First-principles data

With DFT (PBEsol), we obtain for AsCd₄ISe₂ (space group I4̄2m) a bulk modulus K of 43 GPa.
Calculations on GePt₂SiTa₂ (space group Pmn2₁) with HSE06 hybrid DFT yield a formation energy from the elements of -0.71 eV/atom.